## BiCuSr (P4/nmm)
DFT-PBEsol results
E_f: -0.49 eV atom⁻¹

## NbZr3Hf (P-1)
DFT-PBEsol results
E_f: 0.06 eV atom⁻¹

## Al6PtCoNb4 (P-3m1)
MS-PBEl results
remark: doubtful: it includes the strain energy of another functional's geometry
E_f: -0.60 eV atom⁻¹

## β-bismuth niobate
BEEF-vdW results
remark: doubtful: it includes the strain energy of another functional's geometry
E_f: -2.18 eV atom⁻¹

## germanium diphosphide (Pa-3)
DFT-PBEsol results
E_f: 0.02 eV atom⁻¹

## Zn4AgAu2 (R-3m)
MACE-MPA-0 (machine-learned potential) results
E_f: -0.16 eV atom⁻¹

## AuNa2Rb3Sb2 (R-3m)
DFT-PBEsol results
E_f: -0.45 eV atom⁻¹

## Y5LaSbAs5 (P1)
DFT-PBEsol results
E_f: -1.50 eV atom⁻¹